Computed values

a-InGaZnO4 at a low density of 4.75 g/cm³, O atom (bonded to 2 In, 1 Ga and 1 Zn; 2.34 Å from the defect) at an O vacancy (charge +2; the missing O was bonded to 3 In; nearest metals In at 2.3 Å, In at 2.5 Å, In at 2.7 Å, Ga at 3.2 Å and Ga at 3.6 Å); HSE06 on r2SCAN geometries (remark: such values missed their lab check; a learned potential made the glass); quadrupole coupling C_Q of ¹⁷O: 2.01 MHz
a-InGaZnO (In:Ga:Zn = 3:1:2), O atom (bonded to 1 In, 2 Ga and 1 Zn; 2.76 Å from the defect) at interstitial H (charge -1; as H on metal; nearest metals Zn at 1.8 Å, In at 1.9 Å, Zn at 2.5 Å, In at 2.7 Å and Ga at 3.3 Å); HSE06 on r2SCAN geometries (remark: such values missed their lab check; a learned potential made the glass; usually not the lowest form at this charge; includes a lasting rearrangement of the glass); quadrupole coupling C_Q of ¹⁷O: 3.33 MHz
amorphous In-Ga-O with In:Ga = 1:1, O atom (bonded to 2 In and 1 Ga; 3.32 Å from the defect) at interstitial H (charge -1; as H on metal; nearest metals In at 1.8 Å, Ga at 2.7 Å, In at 2.8 Å, Ga at 2.9 Å and Ga at 3.1 Å); LAK on r2SCAN geometries (remark: such values missed their lab check; a learned potential made the glass; usually not the lowest form at this charge); quadrupole coupling C_Q of ¹⁷O: 5.14 MHz
a-InGaZnO (In:Ga:Zn = 2:1:1), O atom (bonded to 2 In, 1 Ga and 1 Zn; 2.87 Å from the defect) at an O vacancy (charge +2; the missing O was bonded to 2 In and 2 Zn; nearest metals Zn at 2.2 Å, Zn at 2.4 Å, In at 2.5 Å, In at 2.7 Å and Ga at 2.9 Å); r²SCAN (remark: such values missed their lab check; a learned potential made the glass; includes a lasting rearrangement of the glass); quadrupole coupling C_Q of ¹⁷O: 2.43 MHz; field-gradient asymmetry η: 0.59